| compound | case | functional | remark | result |
|---|---|---|---|---|
| bare W(110) | HfCl4 adsorbed on a full inhibitor layer of CF3COOH (bound by CF3COOH → C2OF3* + O* + ½ H2; 3.4 per nm²), 1.48 nm² cell | transition-state theory on r2SCAN+rVV10 | not checked against measurements; with estimated vibrations | Arrhenius E$_{a}$ for molecular desorption at 250 °C 1.20 eV; log10(A$_{des}$ / s⁻¹) for molecular desorption at 250 °C 18.3; log10 of the first-order rate constant for molecular desorption in s⁻¹ at 150 °C 4.0; log10 of the first-order rate constant for molecular desorption in s⁻¹ at 250 °C 6.7; log10 of the first-order rate constant for molecular desorption in s⁻¹ at 350 °C 8.6 |
| amorphous SiO$_{2}$ surface with an OH density of 4.1 nm⁻² | pentakis(dimethylamido)tantalum adsorbed, lateral cell area: 1.45 nm² | transition-state theory on ωB97M-V//r2SCAN+rVV10 | not checked against measurements; one patch of a glass that a learned potential made; the slab has a lower form | Arrhenius E$_{a}$ for molecular desorption at 250 °C 1.13 eV; log10 of the first-order rate constant for molecular desorption in s⁻¹ at 150 °C 6.3; log10 of the first-order rate constant for molecular desorption in s⁻¹ at 250 °C 8.9; log10 of the first-order rate constant for molecular desorption in s⁻¹ at 350 °C 10.6; log10 of the first-order rate constant for molecular desorption in s⁻¹ at 450 °C 11.8 |